Simulation summary

Crystal & Space group & Theory & Mass density [g/cc] & Nearest-neighbor distance averaged over all atoms [Å] & Unit cell dimension a [Å] & c-axis lattice parameter [Å] & avg. NN distance at the Ni site (8 neighbors) [Å] \\
\hline
TiMnIrNi & P4$_2$/mmc, #131 & DFT (r2SCAN) & 10.85 & 2.630 & 3.944 & 6.960 & 2.630 \\